First-principles data

r²SCAN on HSE06 geometries predicts that O on N's site next to a vacancy of Ga in wurtzite GaN (P63mc) (charge -1, spin 1/2, about C1 symmetry, nucleus: N with 4 Ga at 1.95 to 1.96 Å, 2.98 Å from the atom with the most spin) has a ¹⁴N quadrupole coupling constant e²qQ/h of 0.09 MHz and a spin-up minus spin-down electron count in the atom's Voronoi cell of 0.040 electrons.